Within PBEsol on HSE06 geometries, the model's 18 Hf atoms bonded to six O in the amorphous HfO2 in a stack of La-doped HfO2/SiO2 on Si(001) (remark: atoms' shifts narrowly missed their lab check; one small model of the interface; the frozen core made Hf's shifts 21% too large in test molecules) is found to have an average initial-state Hf 4f core-level shift relative to the mean binding energy inside the amorphous HfO2 of 0.09 eV, a minimum initial-state ΔBE(Hf 4f) vs. mean line in the a-HfO2 interior of -0.45 eV and a highest initial-state Hf 4f binding energy shift with respect to the average inside the a-HfO2 of 0.50 eV.